We ran DFT (PBE) on WC deposited on a bilayer of 1.8-nm-thick HfO2 atop 0.5-nm-thick SiO2, with 2 Y incorporated in the capping plane and found that its separation work is 4.88 J/m2.
We ran DFT (PBE) on the TiC-gated stack (high-k: 2.5 nm HfO2, IL: 0.7 nm SiO2) incorporating 2 N (O plane) and 4 Al (contact plane) and found that its separation work is 4.82 J/m2.
We ran PBE on Cu Σ5(310) with Mo and Nb and found that its separation work is 2.96 J/m2, its GB segregation energy is -1.07 eV per solute and its embrittlement potency is -0.389 eV per solute.
We ran DFT (PBE) on the TaC-gated stack (high-k: 2.5 nm HfO2, IL: 0.5 nm SiO2) incorporating 3 N (O plane) and 4 Mo (contact plane) and found that its separation work is 5.95 J/m2.